## single W-for-Co substitution 0.1 Å under the mixed Co–Si termination of CoSi(100)
r2SCAN+rVV10 on rescaled rev-vdW-DF2 geometries results
remark: the same calculation in rev-vdW-DF2 missed its lab check on pure metals; the slab may have a lower magnetic state; the clean slab may be magnetic
incorporation energy of W in place of Co with respect to crystalline W and ferromagnetic crystalline Co: 1.99 eV

## Ru in place of one Si atom in the top plane of the Si-terminated TaSi2(10-12) surface, Ru relaxes off the site
RPBE on rescaled rev-vdW-DF2 geometries results
remark: the same calculation in rev-vdW-DF2 missed its lab check on pure metals
substitution energy of Ru for Si relative to bulk Ru and bulk Si: 1.66 eV
segregation energy E<sub>seg</sub> with respect to the same type of site at a depth of 4.2 Å (negative if this site is favoured): 0.10 eV

## Al in place of one Si atom 0.3 Å below the Si-terminated C49-TiSi2(021) surface, axes a < c < b
rev-vdW-DF2 results
remark: this method missed its lab check on pure metals; the real surface would probably be partly covered by its own adatoms
substitution energy of Al for Si relative to bulk Al and bulk Si: 0.26 eV
segregation energy E<sub>seg</sub> with respect to the same type of site at a depth of 5.1 Å (negative if this site is favoured): 0.09 eV

## F_Si defect 3.8 Å beneath the Co/Si-terminated (110) surface of CoSi<sub>2</sub>
r2SCAN+rVV10 on rescaled rev-vdW-DF2 geometries results
remark: the same calculation in rev-vdW-DF2 missed its lab check on pure metals
substitution energy of F for Si (F referenced to gas-phase HF minus ½ H<sub>2</sub>, Si to solid Si): 3.12 eV